Calculated properties

amorphous InGaZnO4 quenched at 3 K/ps, In atom (bonded to 6 O; 3.60 Å from the defect) at interstitial H (charge +1; as a hydroxyl; nearest metals Ga at 2.3 Å, Ga at 2.7 Å, In at 2.8 Å, Zn at 2.9 Å and In at 3.0 Å); LAK on r2SCAN geometries (remark: such values missed their lab check, which had only other elements; a learned potential made the glass; includes a lasting rearrangement of the glass); quadrupole coupling constant C_Q of ¹¹⁵In 201 MHz